Relaxed structures from a DFT study of these cases:
- a bilayer of GaSe-type GaInTe2 (Te-In-Ga-Te from the bottom) on GaSe-type GaInTe2 (Te-Ga-In-Te from the bottom) in AbbA BccB stacking; sites lettered from the bottom, anions in capitals
- a bilayer of GaSe-type GaInTe2 (Te-In-Ga-Te from the bottom) on GaSe-type GaInTe2 (Te-Ga-In-Te from the bottom) midway between AbbA BccB and AbbA CaaC stacking; sites lettered from the bottom, anions in capitals
- a bilayer of GaSe-type GaInTe2 (Te-In-Ga-Te from the bottom) on GaSe-type GaInTe2 (Te-Ga-In-Te from the bottom) in AbbA AbbA stacking; sites lettered from the bottom, anions in capitals
- a bilayer of GaSe-type GaInTe2 (Te-In-Ga-Te from the bottom) on GaSe-type GaInTe2 (Te-Ga-In-Te from the bottom) sliding from AbbA BccB to AbbA CaaC stacking; sites lettered from the bottom, anions in capitals
- a bilayer of GaSe-type GaInTe2 (Te-In-Ga-Te from the bottom) on GaSe-type GaInTe2 (Te-Ga-In-Te from the bottom) with its upper layer shifted 1/6 of the cell's long diagonal from AbbA AbbA stacking; sites lettered from the bottom, anions in capitals
- a bilayer of GaSe-type GaInTe2 (Te-In-Ga-Te from the bottom) on GaSe-type GaInTe2 (Te-Ga-In-Te from the bottom) with its upper layer shifted 5/12 of the cell's long diagonal from AbbA AbbA stacking; sites lettered from the bottom, anions in capitals

They can include metastable forms, forms that only their symmetry keeps from distorting, and reference structures, such as a clean host or a free molecule. Many lattices were held, and may come from another functional.

A free-standing sheet (2 Ga, 2 In and 4 Te atoms), relaxed in r2SCAN+rVV10:
8
Lattice="3.6169 -2.0882 0 3.6169 2.0882 0 0 0 28" pbc="T T F"
Te 0 0 6.601
Ga 2.411 0 7.825
In 2.411 0 10.434
Te 0 0 11.888
Te 0 0 16.112
In 2.411 0 17.566
Ga 2.411 0 20.175
Te 0 0 21.399

A free-standing sheet (2 Ga, 2 In and 4 Te atoms), relaxed in r2SCAN+rVV10 with the layers' lateral shift held:
8
Lattice="3.6169 -2.0882 0 3.6169 2.0882 0 0 0 28" pbc="T T F"
Te 0.02 0 6.762
Ga 2.432 0 7.987
In 2.394 0 10.595
Te 7.211 0 12.05
Te 1.228 0 15.95
In 3.633 0 17.405
Ga 3.597 0 20.013
Te 1.187 0 21.238

A free-standing sheet (2 Ga, 2 In and 4 Te atoms), relaxed in r2SCAN+rVV10:
8
Lattice="3.6169 -2.0882 0 3.6169 2.0882 0 0 0 28" pbc="T T F"
Te 0 0 6.992
Ga 2.411 0 8.216
In 2.411 0 10.824
Te 0 0 12.278
Te 2.411 0 15.723
In 4.823 0 17.176
Ga 4.823 0 19.784
Te 2.411 0 21.008

A free-standing sheet (2 Ga, 2 In and 4 Te atoms), relaxed in r2SCAN+rVV10 with the layers' lateral shift held:
8
Lattice="3.6169 -2.0882 0 3.6169 2.0882 0 0 0 28" pbc="T T F"
Te 7.222 0 6.956
Ga 2.399 0 8.18
In 2.423 0 10.788
Te 0.013 0 12.242
Te 3.005 0 15.759
In 5.421 0 17.212
Ga 5.432 0 19.82
Te 3.021 0 21.044

A free-standing sheet (2 Ga, 2 In and 4 Te atoms), relaxed in r2SCAN+rVV10 with the layers' lateral shift held:
8
Lattice="3.6169 -2.0882 0 3.6169 2.0882 0 0 0 28" pbc="T T F"
Te 7.23 0 6.923
Ga 2.407 0 8.147
In 2.417 0 10.755
Te 0.003 0 12.209
Te 3.62 0 15.791
In 6.034 0 17.245
Ga 6.024 0 19.853
Te 3.613 0 21.077

A free-standing sheet (2 Ga, 2 In and 4 Te atoms), relaxed in rev-vdW-DF2:
8
Lattice="3.6413 -2.1023 0 3.6413 2.1023 0 0 0 28" pbc="T T F"
Te 0 0 6.602
Ga 2.428 0 7.846
In 2.428 0 10.475
Te 0 0 11.947
Te 0 0 16.053
In 2.428 0 17.525
Ga 2.428 0 20.154
Te 0 0 21.398

A free-standing sheet (2 Ga, 2 In and 4 Te atoms), relaxed in rev-vdW-DF2 with the layers' lateral shift held:
8
Lattice="3.6413 -2.1023 0 3.6413 2.1023 0 0 0 28" pbc="T T F"
Te 0.024 0 6.767
Ga 2.452 0 8.01
In 2.407 0 10.64
Te 7.255 0 12.113
Te 1.239 0 15.887
In 3.658 0 17.36
Ga 3.62 0 19.99
Te 1.193 0 21.233

A free-standing sheet (2 Ga, 2 In and 4 Te atoms), relaxed in rev-vdW-DF2:
8
Lattice="3.6413 -2.1023 0 3.6413 2.1023 0 0 0 28" pbc="T T F"
Te 0 0 7.006
Ga 2.428 0 8.249
In 2.428 0 10.88
Te 0 0 12.354
Te 2.428 0 15.648
In 4.855 0 17.12
Ga 4.855 0 19.75
Te 2.428 0 20.993

A free-standing sheet (2 Ga, 2 In and 4 Te atoms), relaxed in rev-vdW-DF2 with the layers' lateral shift held:
8
Lattice="3.6413 -2.1023 0 3.6413 2.1023 0 0 0 28" pbc="T T F"
Te 7.268 0 6.967
Ga 2.412 0 8.21
In 2.442 0 10.84
Te 0.015 0 12.314
Te 3.024 0 15.688
In 5.458 0 17.159
Ga 5.469 0 19.789
Te 3.042 0 21.032

A free-standing sheet (2 Ga, 2 In and 4 Te atoms), relaxed in rev-vdW-DF2 with the layers' lateral shift held:
8
Lattice="3.6413 -2.1023 0 3.6413 2.1023 0 0 0 28" pbc="T T F"
Te 7.278 0 6.93
Ga 2.423 0 8.173
In 2.434 0 10.803
Te 0.003 0 12.276
Te 3.645 0 15.724
In 6.075 0 17.197
Ga 6.064 0 19.827
Te 3.637 0 21.07

A free-standing sheet (2 Ga, 2 In and 4 Te atoms), relaxed in optB86b-vdW:
8
Lattice="3.6303 -2.0959 0 3.6303 2.0959 0 0 0 28" pbc="T T F"
Te 0 0 6.608
Ga 2.42 0 7.854
In 2.42 0 10.478
Te 0 0 11.954
Te 0 0 16.046
In 2.42 0 17.522
Ga 2.42 0 20.146
Te 0 0 21.392

A free-standing sheet (2 Ga, 2 In and 4 Te atoms), relaxed in optB86b-vdW with the layers' lateral shift held:
8
Lattice="3.6303 -2.0959 0 3.6303 2.0959 0 0 0 28" pbc="T T F"
Te 0.025 0 6.77
Ga 2.445 0 8.016
In 2.399 0 10.64
Te 7.232 0 12.117
Te 1.236 0 15.883
In 3.648 0 17.36
Ga 3.609 0 19.984
Te 1.188 0 21.23

A free-standing sheet (2 Ga, 2 In and 4 Te atoms), relaxed in optB86b-vdW:
8
Lattice="3.6303 -2.0959 0 3.6303 2.0959 0 0 0 28" pbc="T T F"
Te 0 0 7.006
Ga 2.42 0 8.252
In 2.42 0 10.876
Te 0 0 12.355
Te 2.42 0 15.648
In 4.84 0 17.123
Ga 4.84 0 19.748
Te 2.42 0 20.993

A free-standing sheet (2 Ga, 2 In and 4 Te atoms), relaxed in optB86b-vdW with the layers' lateral shift held:
8
Lattice="3.6303 -2.0959 0 3.6303 2.0959 0 0 0 28" pbc="T T F"
Te 7.245 0 6.97
Ga 2.404 0 8.215
In 2.435 0 10.839
Te 0.016 0 12.317
Te 3.014 0 15.684
In 5.441 0 17.16
Ga 5.453 0 19.784
Te 3.033 0 21.03

A free-standing sheet (2 Ga, 2 In and 4 Te atoms), relaxed in optB86b-vdW with the layers' lateral shift held:
8
Lattice="3.6303 -2.0959 0 3.6303 2.0959 0 0 0 28" pbc="T T F"
Te 7.256 0 6.929
Ga 2.416 0 8.175
In 2.426 0 10.799
Te 0.003 0 12.277
Te 3.633 0 15.723
In 6.057 0 17.201
Ga 6.046 0 19.825
Te 3.626 0 21.071

A free-standing sheet (2 Ga, 2 In and 4 Te atoms), relaxed in LDA:
8
Lattice="3.5664 -2.0591 0 3.5664 2.0591 0 0 0 28" pbc="T T F"
Te 0 0 6.729
Ga 2.378 0 7.951
In 2.378 0 10.522
Te 0 0 11.974
Te 0 0 16.026
In 2.378 0 17.478
Ga 2.378 0 20.049
Te 0 0 21.271

A free-standing sheet (2 Ga, 2 In and 4 Te atoms), relaxed in LDA with the layers' lateral shift held:
8
Lattice="3.5664 -2.0591 0 3.5664 2.0591 0 0 0 28" pbc="T T F"
Te 0.016 0 6.903
Ga 2.394 0 8.125
In 2.363 0 10.696
Te 7.114 0 12.149
Te 1.205 0 15.851
In 3.577 0 17.304
Ga 3.553 0 19.875
Te 1.175 0 21.097

A free-standing sheet (2 Ga, 2 In and 4 Te atoms), relaxed in LDA:
8
Lattice="3.5664 -2.0591 0 3.5664 2.0591 0 0 0 28" pbc="T T F"
Te 0 0 7.179
Ga 2.378 0 8.4
In 2.378 0 10.972
Te 0 0 12.429
Te 2.378 0 15.574
In 4.755 0 17.027
Ga 4.755 0 19.599
Te 2.378 0 20.82

A free-standing sheet (2 Ga, 2 In and 4 Te atoms), relaxed in LDA with the layers' lateral shift held:
8
Lattice="3.5664 -2.0591 0 3.5664 2.0591 0 0 0 28" pbc="T T F"
Te 7.12 0 7.131
Ga 2.364 0 8.352
In 2.39 0 10.924
Te 0.014 0 12.38
Te 2.963 0 15.622
In 5.346 0 17.076
Ga 5.356 0 19.647
Te 2.978 0 20.868

A free-standing sheet (2 Ga, 2 In and 4 Te atoms), relaxed in LDA with the layers' lateral shift held:
8
Lattice="3.5664 -2.0591 0 3.5664 2.0591 0 0 0 28" pbc="T T F"
Te 7.128 0 7.087
Ga 2.373 0 8.308
In 2.384 0 10.88
Te 0.003 0 12.335
Te 3.569 0 15.665
In 5.95 0 17.12
Ga 5.939 0 19.692
Te 3.562 0 20.913

A free-standing sheet (2 Ga, 2 In and 4 Te atoms), relaxed in r2SCAN+rVV10 with the layers' lateral shift held:
8
Lattice="3.6169 -2.0882 0 3.6169 2.0882 0 0 0 28" pbc="T T F"
Te 3.614 2.068 6.854
Ga 2.408 -0.021 8.078
In 2.415 0.017 10.686
Te 3.619 -2.064 12.141
Te 3.619 0.498 15.859
In 6.032 0.505 17.314
Ga 6.025 0.543 19.922
Te 3.614 0.543 21.146
